{"compound": "YScSe2", "space_group": "R-3m", "method": "GGA-PBEsol", "density [g/cm³]": 5.68, "energy above competing phases [meV/atom]": 26, "states at Fermi level [per eV per atom]": 0.54}
{"compound": "TmCuZnS3", "space_group": "R3m", "method": "r²SCAN+rVV10", "density [g/cm³]": 5.64, "energy above competing phases [meV/atom]": 9}
{"compound": "Rb2CdZn2GeTe6", "space_group": "C2/c", "method": "r²SCAN", "density [g/cm³]": 4.78, "energy above competing phases [meV/atom]": 22, "cohesive energy [eV/atom]": 2.58}
{"compound": "Zn4Zr3TiN8", "space_group": "P3m1", "method": "r²SCAN", "density [g/cm³]": 6.06, "cohesive energy [eV/atom]": 5.21}
{"compound": "Li2PdAg2", "space_group": "R-3m", "method": "rev-vdW-DF2", "density [g/cm³]": 7.25, "states at Fermi level [per eV per atom]": 0.28}
{"compound": "TiNb2C3", "space_group": "I4/mmm", "method": "r²SCAN", "density [g/cm³]": 6.84, "energy above competing phases [meV/atom]": 7, "cohesive energy [eV/atom]": 7.51, "states at Fermi level [per eV per atom]": 0.32}
{"compound": "Cu2(NH3)4SO4", "space_group": "I-42d", "method": "r²SCAN+U", "density [g/cm³]": 2.17, "energy above competing phases [meV/atom]": 37}
{"compound": "ReRuAl", "space_group": "P4mm", "method": "GGA-PBEsol", "density [g/cm³]": 12.73, "states at Fermi level [per eV per atom]": 0.65}